Calculated properties

Q: What does rev-vdW-DF2 give for CCH2NH2* on Co/Si-terminated CoSi2(110)?
A: The internal N-H bond length of the adsorbate is 1.02 angstrom.